Simulation summary

When ordered Sn0.5Si0.5STe (space group P2_1) is calculated with r²SCAN+D3(BJ), the median of the energy distribution of optical transitions is 4.908 eV and the energy relative to the composition-weighted average of SiSTe and SnSTe in their P21/c forms is -0.305 meV per atom.
We ran HSE12s on RbAlSe2 (space group C2/c) and found that its median of the energy distribution of optical transitions is 7.323 eV.
When MgAs2P2 (space group P2_1/c) is calculated with DFT-HSE06, the median of the energy distribution of optical transitions is 5.096 eV and the energy relative to the composition-weighted average of MgP4 and MgAs4 in their P21/c forms is 35.02 meV per atom.
When Na3AsS4 (space group Pmn2_1) is calculated with r²SCANh, the median of the energy distribution of optical transitions is 7.729 eV.